Formula, Space group, Case, Theory, Result
In2MnSnTe4, I-42m, -, DFT-LDA, largest spin moment on one atom 3.948 μB
Mo2NbTi, Imm2, -1.6% uniaxial strain along [100], SCAN, density of states within about 0.2 eV of the Fermi level 0.798 states/eV per atom; mean Fermi velocity 4.477 10⁵ m/s